DFT results

compound, symmetry, case, functional, remark, result
Mg2La8In, C2/m, "(001) surface, 22.8 Å film", r2SCAN+SOC, -, density of states N(E) averaged over approximately E_F ± 0.2 eV 1.102 states/eV per atom
Rh4Zn3Sb (rhodium zinc antimonide), No. 139, "(100) facet, 4.3 Å thick", r2SCAN+D3(BJ), -, density of states N(E) averaged over approximately E_F ± 0.2 eV 0.722 states/eV per atom
intermetallic TiV6Mo5, No. 65, "(010) facet, 19.4 Å thick", vdW-DF3-opt2, -, density of states N(E) averaged over approximately E_F ± 0.2 eV 1.099 states/eV per atom
LaBi2Sb2 (lanthanum bismuth antimonide), No. 63, "(001) facet, 9.5 Å thick", r2SCAN, doubtful, density of states N(E) averaged over approximately E_F ± 0.2 eV 0.280 states/eV per atom
Sc2PtPd, Fm-3m, "(110) surface, 6.9 Å film", PBEsol, -, density of states N(E) averaged over approximately E_F ± 0.2 eV 0.726 states/eV per atom
intermetallic Ag7Cu2, No. 12, -, PBEsol, -, density of states N(E) averaged over approximately E_F ± 0.2 eV 0.266 states/eV per atom
intermetallic RhCo, -, "(110)-oriented film, t_film ≈ 9 Å, surface ∥ parent {100}_cubic", r2SCAN, -, density of states N(E) averaged over approximately E_F ± 0.2 eV 0.881 states/eV per atom; spin polarisation near the Fermi level -57.12 %; largest single-site spin moment (m_max) 2.221 Bohr magnetons
intermetallic Hf3RhPd2Al3, No. 189, "(10-10) facet, 18.6 Å thick", mBEEF, -, density of states N(E) averaged over approximately E_F ± 0.2 eV 0.628 states/eV per atom
FePd2Cu, -, "(100) film, about 8 Å thick ({110} on the underlying tetragonal axes), with Zn for the outermost Cu", HISS, "doubtful: the cells may be in different spin or electronic states, so their differences needn't come from the stated change", density of states N(E) averaged over approximately E_F ± 0.2 eV 0.213 states/eV per atom; spin polarisation near the Fermi level -16.13 %; largest single-site spin moment (m_max) 3.633 Bohr magnetons
Sr2Au2Al, Fdd2, "(100) surface, 8.1 Å film", PBEsol, -, density of states N(E) averaged over approximately E_F ± 0.2 eV 0.522 states/eV per atom
intermetallic Pt3CuAl6, No. 156, "(11-20) facet, 8.4 Å thick", HSE06, doubtful, density of states N(E) averaged over approximately E_F ± 0.2 eV 0.284 states/eV per atom
HfTi2Al2, P4/mbm, -, PBEsol, -, density of states N(E) averaged over approximately E_F ± 0.2 eV 1.019 states/eV per atom; isotropic shear modulus μ (Hill approximation) 83.97 GPa; Hill-averaged Young's modulus 204.4 GPa; c11 231.8 GPa; c12 63.66 GPa; c13 77.95 GPa
Ti3GaC (titanium gallium carbide), No. 127, "(101) facet, 11.8 Å thick", r2SCAN, -, density of states N(E) averaged over approximately E_F ± 0.2 eV 0.786 states/eV per atom
intermetallic Al2Cu, No. 11, "(010) facet, 5.6 Å thick", BEEF-vdW, -, density of states N(E) averaged over approximately E_F ± 0.2 eV 0.384 states/eV per atom
intermetallic Zr2IrZn, No. 11, "(010) facet, 8.6 Å thick", SG4, -, density of states N(E) averaged over approximately E_F ± 0.2 eV 0.704 states/eV per atom
BaPdSiGe2, No. 107, "(100) facet, 9.0 Å thick", r2SCAN, -, density of states N(E) averaged over approximately E_F ± 0.2 eV 0.416 states/eV per atom
intermetallic RuPt5, No. 123, -, HSE06, -, density of states N(E) averaged over approximately E_F ± 0.2 eV 1.032 states/eV per atom
Au4In2SnSb (gold indium tin antimonide), No. 139, -, HSE06, doubtful, density of states N(E) averaged over approximately E_F ± 0.2 eV 0.281 states/eV per atom
TiSiSb, -, "(100) film, about 9 Å thick (on the ordered crystal's own axes), with Zr for the outermost Ti", PBEsol, -, density of states N(E) averaged over approximately E_F ± 0.2 eV 0.671 states/eV per atom
Hf3ZrC2N2, R3m, "(11-20) surface, 4.8 Å film", HSE06, -, density of states N(E) averaged over approximately E_F ± 0.2 eV 0.217 states/eV per atom
intermetallic TaPt, No. 123, -, LDA, -, density of states N(E) averaged over approximately E_F ± 0.2 eV 0.563 states/eV per atom; Fermi-surface average of v_F 6.426 10⁵ m/s
intermetallic Mg2Au4AgAl, No. 166, "(11-20) facet, 9.1 Å thick", PBEsol, -, density of states N(E) averaged over approximately E_F ± 0.2 eV 0.317 states/eV per atom
VSnS2Se2, No. 10, -, rev-vdW-DF2, -, density of states N(E) averaged over approximately E_F ± 0.2 eV 0.584 states/eV per atom; spin polarisation near the Fermi level 46.13 %; largest single-site spin moment (m_max) 0.815 Bohr magnetons
Sc5CO5, No. 12, "(100) facet, 4.7 Å thick", AM05, -, density of states N(E) averaged over approximately E_F ± 0.2 eV 0.223 states/eV per atom
Y6SiTe3S2, C2/m, "(100) surface, 10.0 Å film", N12, -, density of states N(E) averaged over approximately E_F ± 0.2 eV 0.684 states/eV per atom
intermetallic CaMg6Zn6, No. 191, "(10-11) facet, 4.2 Å thick", r2SCAN, -, density of states N(E) averaged over approximately E_F ± 0.2 eV 0.511 states/eV per atom
intermetallic Zr5TaZn4, No. 123, "(110) facet, 7.1 Å thick", HISS, -, density of states N(E) averaged over approximately E_F ± 0.2 eV 0.816 states/eV per atom
intermetallic V3Mn, No. 225, "(110) facet, 8.2 Å thick", BLYP, -, density of states N(E) averaged over approximately E_F ± 0.2 eV 1.126 states/eV per atom
intermetallic WMnNi2, No. 139, "(100) facet, 7.1 Å thick", HSE06, -, density of states N(E) averaged over approximately E_F ± 0.2 eV 0.355 states/eV per atom; spin polarisation near the Fermi level -35.65 %; largest single-site spin moment (m_max) 4.358 Bohr magnetons
Ta2W2C3Si, No. 12, -, TM, -, density of states N(E) averaged over approximately E_F ± 0.2 eV 0.388 states/eV per atom
CaVGe3, P63/mmc, "(10-10) surface, 15.9 Å film", HISS, -, density of states N(E) averaged over approximately E_F ± 0.2 eV 0.189 states/eV per atom
intermetallic TiRuRhZn, No. 216, "(110) facet, 6.4 Å thick", r2SCAN, -, density of states N(E) averaged over approximately E_F ± 0.2 eV 0.557 states/eV per atom